First-principles data

| Crystal | Space group | System | Functional | Remark | Result |
|---|---|---|---|---|---|
| Y8C2BiPb3 | #38 | +1.6% (001) biaxial strain | PET-MAD-S 1.6 (machine-learned potential) | - | energy relative to the unstrained cell 6.300 meV/atom; mean in-plane stress, positive in tension 2.336 GPa |
| CuInBr4 | C2/m | +2.4% biaxial strain in the (100) plane, other dimensions held | rev-vdW-DF2 | - | energy relative to the unstrained cell 6.267 meV/atom; mean in-plane stress, positive in tension 1.549 GPa |
| orthorhombic perovskite lanthanum indate | - | +2.4% (001) biaxial strain | DFT-PBEsol | - | energy relative to the unstrained cell 9.926 meV/atom; mean in-plane stress, positive in tension 4.814 GPa |
| Ga4BPAs4 | Imm2 | +2% biaxial strain in the (100) plane | DFT-PBEsol | - | energy relative to the unstrained cell 8.786 meV/atom; mean in-plane stress, positive in tension 3.421 GPa |
| NaBaHgBi | F-43m | +1.5% biaxial strain in the (111) plane, other dimensions held | PET-OMAD-S (machine-learned potential) | - | energy relative to the unstrained cell 2.605 meV/atom; mean in-plane stress, positive in tension 0.828 GPa |
| ordered Hf0.5Zr0.5PtPd2 | #123 | +1.6% (110) biaxial strain, out-of-plane dimension fixed | MACE-MPA-0 (machine-learned potential) | - | energy relative to the unstrained cell 11.90 meV/atom; mean in-plane stress, positive in tension 7.019 GPa |
| ordered AlP0.5Sb0.5 | #122 | -2.4% uniaxial deformation along [100] | PET-OMat-S (machine-learned potential) | - | energy relative to the unstrained cell 2.923 meV/atom; uniaxial stress, positive in tension -1.529 GPa |
| InSc2Al4N7 | R3m | +2% biaxial strain in the (0001) plane, other dimensions held | PET-MAD-S 1.6 (machine-learned potential) | - | energy relative to the unstrained cell 12.12 meV/atom; mean in-plane stress, positive in tension 7.663 GPa |
| silica (SiO2) | #141 | -0.5% uniaxial deformation along [100] | DFT-r2SCAN | - | energy relative to the unstrained cell 0.193 meV/atom; uniaxial stress, positive in tension -0.619 GPa |
| Pt3In2 | #194 | -1% uniaxial deformation along [1-100] | DFT-r2SCAN | - | energy relative to the unstrained cell 1.218 meV/atom; uniaxial stress, positive in tension -2.180 GPa |
| La3Te4 | #220 | -1% uniaxial deformation along [110] | MACE-MPA-0 (machine-learned potential) | - | energy relative to the unstrained cell 0.490 meV/atom; uniaxial stress, positive in tension -0.494 GPa |
| LuAlB2O6 | #148 | +2.4% (0001) biaxial strain, out-of-plane dimension fixed | MACE-MPA-0 (machine-learned potential) | - | energy relative to the unstrained cell 16.47 meV/atom; mean in-plane stress, positive in tension 10.86 GPa |
| ScPtAuCu | #47 | +0.75% (001) biaxial strain | SevenNet-0 (machine-learned potential) | - | energy relative to the unstrained cell 0.888 meV/atom; mean in-plane stress, positive in tension 1.174 GPa |
| In4Al2NAs5 | #156 | -3% (0001) biaxial strain, out-of-plane dimension fixed | PET-OMat-S (machine-learned potential) | - | energy relative to the unstrained cell 20.19 meV/atom; mean in-plane stress, positive in tension -4.573 GPa |
| PdSn3 | #59 | -0.5% (001) biaxial strain | DFT-r2SCAN | - | energy relative to the unstrained cell 0.432 meV/atom; mean in-plane stress, positive in tension -0.453 GPa |
| Hf3C2Sb | #194 | +1.5% (0001) biaxial strain | DFT-r2SCAN | doubtful | energy relative to the unstrained cell 7.359 meV/atom |
| Sn6GeSi5 | #156 | +1.5% (11-20) biaxial strain, out-of-plane dimension fixed | GFN1-xTB (tight binding) | - | energy relative to the unstrained cell 5.634 meV/atom; mean in-plane stress, positive in tension 2.150 GPa |
| MgPdAu6 | #139 | -1.6% (001) biaxial strain | PET-OMat-S (machine-learned potential) | - | energy relative to the unstrained cell 2.681 meV/atom; mean in-plane stress, positive in tension -1.622 GPa |
| TaNb2Co2Al7 | #8 | +0.75% uniaxial deformation along [010] | PET-OMat-S (machine-learned potential) | - | energy relative to the unstrained cell 0.638 meV/atom; uniaxial stress, positive in tension 1.800 GPa |
| β-molybdenum disilicide | #180 | +0.8% (10-10) biaxial strain | PET-OMat-S+D3(BJ) (machine-learned potential) | - | energy relative to the unstrained cell 2.645 meV/atom; mean in-plane stress, positive in tension 3.908 GPa |
| Au2CdGeS4 | #31 | +1.6% (100) biaxial strain, out-of-plane dimension fixed | DFT-PBEsol | - | energy relative to the unstrained cell 2.152 meV/atom; mean in-plane stress, positive in tension 1.032 GPa |
| reidite (ZrSiO4) | I41/a | -0.75% biaxial strain in the (110) plane | CHGNet 0.3.0 (machine-learned potential) | - | energy relative to the unstrained cell 1.386 meV/atom; mean in-plane stress, positive in tension -2.927 GPa |
| ordered In0.75Ga0.25Se0.75S0.25 | #160 | strained +1.2% in shear between [11-20] and [0001] | SevenNet-l3i5+D3(BJ) (machine-learned potential) | - | energy relative to the unstrained cell 0.090 meV/atom; shear stress 0.085 GPa |
| Mg2SiO4 | P-3m1 | -2.25% uniaxial strain along [1-100], other dimensions held | PET-OMAD-S (machine-learned potential) | - | energy relative to the unstrained cell 3.127 meV/atom; uniaxial stress, positive in tension -4.404 GPa |